Calculated properties

ordered ZrS₁.₅Se₀.₅ (Pm, No. 6)
functional: TASK
average electron effective mass: 0.66 m_e

BaCaOS (P63mc)
functional: PBEsol
average electron effective mass: 0.36 m_e

Li₃VSe₄ (P4̄3m, No. 215)
functional: HSE06
average electron effective mass: 2.05 m_e

Ca₂ScTaO₆ (I4/m, No. 87)
functional: AM05
remark: doubtful
average electron effective mass: 0.87 m_e